DFT results

orthorhombic K$_{2}$CoS$_{2}$ (Ibam, #72), at 300 K by r2SCAN+rVV10 -> cubic anharmonicity of the forces at classical thermal amplitudes as a percentage of the harmonic term 25, percentage contribution of four-phonon processes to the scattering of heat-carrying phonons 11, percentage contribution of tunneling to thermal conductivity 9